{"compound": "tetragonal PbBiInTe4", "space_group": "I-4m2", "method": "DFT (PBEsol)", "remark": "doubtful", "density of states within about 0.2 eV of the Fermi level [states/eV per atom]": 0.287}
{"compound": "MoAlB MAB phase", "space_group": "Cmcm", "system": "at 10 GPa", "method": "rev-vdW-DF2", "density of states within about 0.2 eV of the Fermi level [states/eV per atom]": 0.225}
{"compound": "monoclinic CoRuNi2", "space_group": "C2/m", "method": "DFT (PBEsol)", "density of states within about 0.2 eV of the Fermi level [states/eV per atom]": 1.563, "mean Fermi velocity [10⁵ m/s]": 2.390, "spin polarisation near the Fermi level [%]": -13.72, "largest spin moment on one atom [μB]": 1.301}
{"compound": "CoAl4", "space_group": "I4/m", "method": "DFT (LDA)", "density of states within about 0.2 eV of the Fermi level [states/eV per atom]": 0.477}
{"compound": "alpha-YAl3", "method": "DFT (LDA)", "remark": "doubtful", "density of states within about 0.2 eV of the Fermi level [states/eV per atom]": 0.346}
{"compound": "rhombohedral Sb", "system": "uniaxial strain ∥ [0001]: +2.4%", "method": "SCAN", "remark": "doubtful: the k-mesh, or the interpolation on it, may be too coarse", "density of states within about 0.2 eV of the Fermi level [states/eV per atom]": 0.081}
{"compound": "hexagonal HfWN2", "space_group": "P-6m2", "system": "in the TiWN2 lattice", "method": "DFT (LDA)", "density of states within about 0.2 eV of the Fermi level [states/eV per atom]": 0.204, "mean Fermi velocity [10⁵ m/s]": 3.221}
{"compound": "tetragonal AuCu2AsSe4", "space_group": "P-42m", "system": "in the AuCu2AsS4 lattice", "method": "DFT (PBE)", "density of states within about 0.2 eV of the Fermi level [states/eV per atom]": 0.350}
{"compound": "CoAgCu2", "space_group": "Pmm2", "system": "-0.8% uniaxial strain along [001]", "method": "AM05", "density of states within about 0.2 eV of the Fermi level [states/eV per atom]": 0.902, "mean Fermi velocity [10⁵ m/s]": 2.888, "spin polarisation near the Fermi level [%]": -62.25, "largest spin moment on one atom [μB]": 1.506, "energy relative to the unstrained cell [meV/atom]": 0.427, "uniaxial stress, positive in tension [GPa]": -1.223}
{"compound": "Hf2TiSe6", "system": "nanosheet, uniaxial ΔL/L_0 = -1% along the in-plane direction orthogonal to a shortest lattice vector", "method": "DFT (PBE)", "remark": "doubtful", "density of states within about 0.2 eV of the Fermi level [states/eV per atom]": 0.126}
{"compound": "hexagonal TiNbN2", "space_group": "P-6m2", "system": "uniaxial strain ∥ [0001]: +2%", "method": "DFT (PBEsol)", "density of states within about 0.2 eV of the Fermi level [states/eV per atom]": 0.434, "mean Fermi velocity [10⁵ m/s]": 3.716, "energy relative to the unstrained cell [meV/atom]": 7.105, "uniaxial stress, positive in tension [GPa]": 11.68}
{"compound": "tetragonal Fe3Co2", "space_group": "I4/mmm", "method": "revPBE", "density of states within about 0.2 eV of the Fermi level [states/eV per atom]": 0.641, "spin polarisation near the Fermi level [%]": -54.02, "largest spin moment on one atom [μB]": 2.770}
{"compound": "monoclinic VSnAs2Cl2", "space_group": "P2/m", "system": "P = 0.5 GPa", "method": "DFT (PBEsol)", "density of states within about 0.2 eV of the Fermi level [states/eV per atom]": 0.543, "spin polarisation near the Fermi level [%]": 37.73, "largest spin moment on one atom [μB]": 1.211}
{"compound": "Ge2SiC", "space_group": "P-4m2", "system": "+2% biaxial strain in the (100) plane", "method": "PBEsol+D3(BJ)", "density of states within about 0.2 eV of the Fermi level [states/eV per atom]": 0.077}
{"compound": "trigonal Hg2AsI", "space_group": "P3m1", "method": "PW91", "density of states within about 0.2 eV of the Fermi level [states/eV per atom]": 0.308, "mean Fermi velocity [10⁵ m/s]": 6.587}
{"compound": "trigonal CrVBi2", "space_group": "P-3m1", "system": "biaxially strained by +1.6% in the (0001) plane", "method": "DFT (PBE)", "density of states within about 0.2 eV of the Fermi level [states/eV per atom]": 0.847, "spin polarisation near the Fermi level [%]": 66.75, "largest spin moment on one atom [μB]": 3.072}
{"compound": "C38-type MnAlGe", "system": "uniaxial strain ∥ [001]: -3%", "method": "WC", "density of states within about 0.2 eV of the Fermi level [states/eV per atom]": 0.587, "spin polarisation near the Fermi level [%]": -63.24, "largest spin moment on one atom [μB]": 1.609, "measured": "unstrained MnAlGe (Cu2Sb type, P4/nmm): ordered moment 1.7 μB (for Mn, M(I) site)"}
{"compound": "hexagonal ordered Pd2Ge0.5Si0.5", "space_group": "P-6m2", "method": "DFT (PBEsol)", "density of states within about 0.2 eV of the Fermi level [states/eV per atom]": 0.481}
{"compound": "monoclinic VP2", "space_group": "C2/m", "method": "vdW-DF-C09", "remark": "doubtful", "density of states within about 0.2 eV of the Fermi level [states/eV per atom]": 0.156}
{"compound": "monoclinic SnSi2CGe2", "space_group": "Cm", "method": "DFT (LDA)", "density of states within about 0.2 eV of the Fermi level [states/eV per atom]": 0.159}
{"compound": "2H-Ag", "method": "DFT (PBE)", "density of states within about 0.2 eV of the Fermi level [states/eV per atom]": 0.291}
{"compound": "CoNi3O4", "space_group": "Cmmm", "system": "+3% uniaxial strain along [001]", "method": "DFT (PBE)", "density of states within about 0.2 eV of the Fermi level [states/eV per atom]": 0.643, "spin polarisation near the Fermi level [%]": -33.92, "largest spin moment on one atom [μB]": 2.441, "energy relative to the unstrained cell [meV/atom]": 2.741, "uniaxial stress, positive in tension [GPa]": 3.554}
{"compound": "Ni3SnBi", "space_group": "P-6m2", "method": "DFT (LDA)", "density of states within about 0.2 eV of the Fermi level [states/eV per atom]": 0.614}
{"compound": "TaNbCN", "space_group": "Pm", "system": "+1.5% uniaxial strain along [100]", "method": "DFT (r2SCAN)", "density of states within about 0.2 eV of the Fermi level [states/eV per atom]": 0.505, "energy relative to the unstrained cell [meV/atom]": 1.047, "uniaxial stress, positive in tension [GPa]": 1.834}